[r2SCAN+SOC] Ti₂WCu (space group P4/mmm, tetragonal): formation energy = -0.05 eV/atom
[DFT (r2SCAN)] Fe₅CoPd₂Pt₂ (space group Pmm2, orthorhombic): formation energy = -0.18 eV/atom
[DFT (PBEsol)] CaZnW₂O₈ (space group I4̄, tetragonal): formation energy = -2.25 eV/atom
[r2SCAN+D3(BJ)-ATM] Pd₃V₂S₈ (space group P3̄m1, trigonal): formation energy = -0.74 eV/atom
[hybrid DFT (HSE06)] WPt₅Cu₄ (space group P4/mmm, tetragonal) (remark: doubtful: it includes the strain energy of another functional's geometry): formation energy = -0.23 eV/atom
[DFT (PBEsol)] Ti4Co3IrRh4 (space group P2/c): formation energy = -0.55 eV/atom
[DFT (r2SCAN)] Ag₅In₄ (space group P1̄, triclinic): formation energy = 0.00 eV/atom
[DFT (PBEsol)] Zr2In (space group P63/mmc): formation energy = -0.31 eV/atom
[r2SCAN+SOC] Ta₂Mo (space group C2/m, monoclinic) (remark: doubtful: it includes the strain energy of another functional's geometry): formation energy = -0.14 eV/atom
[BEEF-vdW] TaCrFe₂Ir₁₂ (space group Pmm2, orthorhombic) (remark: not the ground state; doubtful: it includes the strain energy of another functional's geometry): formation energy = -0.23 eV/atom
[MACE-MPA-0 (machine-learned potential)] Fe₆Co (space group I4/mmm, tetragonal): formation energy = -0.02 eV/atom
[DFT (r2SCAN)] Cs₃KAu₄ (space group Im3̄m, cubic): formation energy = -0.34 eV/atom
[DFT (PBEsol)] Ba3La3As2PSe3 (space group Cm): formation energy = -1.72 eV/atom
[TM] α-RuI₃ (space group R3̄, rhombohedral) (remark: doubtful: it includes the strain energy of another functional's geometry): formation energy = -0.34 eV/atom; vs lab value: RuI3 (phase not stated): formation enthalpy = -65.7 kJ/mol, or -0.17 eV/atom (298 K)
[SevenNet-l3i5 (machine-learned potential)] Hf₃Zr₂Nb₂N₇ (space group R3m, rhombohedral): formation energy = -1.53 eV/atom
[DFT (PBEsol)] ZrTiV4Ge4 (space group P4/m): formation energy = -0.43 eV/atom
[DFT (r2SCAN)] ZrGeO₄ (space group P4/nbm, tetragonal): formation energy = -2.76 eV/atom
[r2SCAN+rVV10+SOC] MgPdGa (space group Pnma, orthorhombic) (remark: doubtful: it includes the strain energy of another functional's geometry): formation energy = -0.58 eV/atom
[SevenNet-0 (machine-learned potential)] K₄AgAu₃C₈ (space group Fmmm, orthorhombic): formation energy = 0.17 eV/atom
[vdW-DF-cx] Zr₂TiPtS₈ (space group P2/m, monoclinic) (remark: doubtful: it includes the strain energy of another functional's geometry): formation energy = -1.28 eV/atom
[hybrid DFT (HSE06)] BaPdInSn₂ (space group I4mm, tetragonal) (remark: doubtful: it includes the strain energy of another functional's geometry): formation energy = -0.69 eV/atom
[MS-B86bl] AuIn₈ (space group I4/mmm, tetragonal) (remark: doubtful: it includes the strain energy of another functional's geometry): formation energy = -0.01 eV/atom
[DFT (r2SCAN)] Hg2Zn3Cd5S4Se6 (space group Cm): formation energy = -0.67 eV/atom
[hybrid DFT (HSE06)] Sc4Ru3Si (space group P4/mmm) (remark: doubtful: it includes the strain energy of another functional's geometry): formation energy = -0.77 eV/atom
[SevenNet-0 (machine-learned potential)] Zr₃TaN₂ (space group Cmcm, orthorhombic): formation energy = -1.14 eV/atom
[PET-OMat-S (machine-learned potential)] MnSn (space group P6/mmm, hexagonal): formation energy = -0.03 eV/atom
[DFT (r2SCAN)] Y₂ScRh₃ (space group Cmmm, orthorhombic): formation energy = -0.93 eV/atom
[DFT-LDA] W₂O₃I₄ (space group C2/m, monoclinic) (remark: doubtful: it includes the strain energy of another functional's geometry): formation energy = -1.47 eV/atom
[AM05] ZrAuAl₂ (space group Cmcm, orthorhombic) (remark: doubtful: it includes the strain energy of another functional's geometry): formation energy = -0.54 eV/atom
[hybrid DFT (HSE06)] LaPdGeP (space group P4/nmm, tetragonal) (remark: doubtful: it includes the strain energy of another functional's geometry): formation energy = -1.12 eV/atom
[hybrid DFT (HSE06)] GaMoO4F (space group P4/nmm): formation energy = -2.10 eV/atom
[AM05] RbLiH₂Br₂Cl₂ (space group C2, monoclinic): formation energy = -1.10 eV/atom